- VZr$_3$N (C2/m): DFT-PBEsol density of states within about 0.2 eV of the Fermi level 0.888 states/eV per atom
- Co$_5$Pt$_4$Mn (P4/m): v2-sregTM density of states within about 0.2 eV of the Fermi level 1.060 states/eV per atom, spin polarisation near the Fermi level -51.01 %, largest spin moment on one atom 3.211 μB
- SO2 (P42/mnm): vdW-DF2 density of states within about 0.2 eV of the Fermi level 0.125 states/eV per atom, energy relative to the Aea2 structure 953.5 meV/atom
- Pd$_5$YSe (P4/mmm), under uniaxial strain of +3% in the [001] direction: DFT (LDA) density of states within about 0.2 eV of the Fermi level 0.466 states/eV per atom
- SrPbBi2 (P4/mmm), on the lattice of SrGaBi2: r2SCAN+SOC density of states within about 0.2 eV of the Fermi level 0.506 states/eV per atom, mean Fermi velocity 6.547 10⁵ m/s
- Co$_2$VY$_2$ (Immm), using the Y$_2$TaCo$_2$ cell parameters: DFT-PBEsol density of states within about 0.2 eV of the Fermi level 1.210 states/eV per atom
- AlFeRuTi (F$\bar{4}$3m): DFT-r2SCAN density of states within about 0.2 eV of the Fermi level 0.778 states/eV per atom, mean Fermi velocity 2.332 10⁵ m/s, spin polarisation near the Fermi level -83.24 %, elastic constant C11 204.3 GPa, elastic constant C12 161.6 GPa, elastic constant C44 -11.82 GPa
- Bi$_2$InCo$_2$ (P2$_1$/m): WC (remark: doubtful) density of states within about 0.2 eV of the Fermi level 0.829 states/eV per atom
- Ru3RhCo6 (P3m1), +3% uniaxial strain along [1-100]: DFT-r2SCAN (remark: doubtful) density of states within about 0.2 eV of the Fermi level 0.974 states/eV per atom, energy relative to the unstrained cell 9.493 meV/atom, uniaxial stress, positive in tension 8.435 GPa
- PdCuSn4 (P4/mmm): DFT-PBEsol density of states within about 0.2 eV of the Fermi level 0.372 states/eV per atom, shear modulus (Hill average) 17.59 GPa, Young's modulus (Hill average) 49.33 GPa, elastic constant C11 105.4 GPa, elastic constant C12 81.32 GPa, elastic constant C13 64.18 GPa
- BaVCoP2 (I-4m2), at 6 GPa: WC density of states within about 0.2 eV of the Fermi level 0.885 states/eV per atom, spin polarisation near the Fermi level 32.80 %, largest spin moment on one atom 0.355 μB
- GaBSi$_4$As$_2$ (I$\bar{4}$), using the GaBSi$_4$P$_2$ cell parameters: WC density of states within about 0.2 eV of the Fermi level 0.050 states/eV per atom
- CmPt$_2$ (Fd$\bar{3}$m), at p = 12 GPa: N12 density of states within about 0.2 eV of the Fermi level 0.531 states/eV per atom, spin polarisation near the Fermi level -26.42 %, largest spin moment on one atom 6.627 μB
- Y$_6$Mg$_2$N (Fm$\bar{3}$m): TASK density of states within about 0.2 eV of the Fermi level 0.544 states/eV per atom
- Co3Ag3Cu (Cm): DFT-HSE06 density of states within about 0.2 eV of the Fermi level 0.214 states/eV per atom, spin polarisation near the Fermi level -9.62 %, largest spin moment on one atom 2.297 μB
- TaPd7 (Fm-3m): DFT-r2SCAN density of states within about 0.2 eV of the Fermi level 0.766 states/eV per atom
- CrCaCl$_6$ (R$\bar{3}$): DFT-r2SCAN density of states within about 0.2 eV of the Fermi level 0.544 states/eV per atom, spin polarisation near the Fermi level 98.48 %, shear modulus (Hill average) 13.11 GPa, Young's modulus (Hill average) 33.78 GPa, elastic constant C11 43.84 GPa, elastic constant C12 14.51 GPa
- Tl2VCl5Br (I4mm): DFT-PBEsol density of states within about 0.2 eV of the Fermi level 0.650 states/eV per atom, spin polarisation near the Fermi level 100 %, largest spin moment on one atom 1.018 μB
- Bi$_5$InHg$_2$ (Cm): DFT (LDA) (remark: doubtful: it relaxed to a cell whose proportions differ from the given one's by over 8%) density of states within about 0.2 eV of the Fermi level 0.490 states/eV per atom
- CoTaScSi$_2$ (C2/m), at p = 8 GPa: DFT-r2SCAN density of states within about 0.2 eV of the Fermi level 0.592 states/eV per atom
- NiCo$_2$NbSi$_5$ (P3m1), using the HfCo$_2$NiSi$_5$ cell parameters: OFR2 density of states within about 0.2 eV of the Fermi level 0.249 states/eV per atom
- ordered Mg$_{0.5}$Zn$_{0.5}$PbTe$_2$ (P3m1), using the MgHg$_2$ZnTe$_4$ cell parameters: DFT-PBEsol density of states within about 0.2 eV of the Fermi level 0.107 states/eV per atom
- Cu$_2$AgPt$_2$ (I4mm): SCAN+rVV10 density of states within about 0.2 eV of the Fermi level 0.666 states/eV per atom
- Ir$_4$LaCaAs$_4$ (P4/mmm): LAK density of states within about 0.2 eV of the Fermi level 0.427 states/eV per atom